Simulation summary

With PBEsol, we obtain for Sb in bcc Mo at the Σ = 3 symmetric tilt boundary, GB plane (111), rotation axis [1-10] (solute coverage of one atom per 0.69 nm²) (remark: the same calculation in r2SCAN missed its lab check) a segregation energy from a substitutional site in bulk Mo (negative if bound) (most stable site) of -1.03 eV.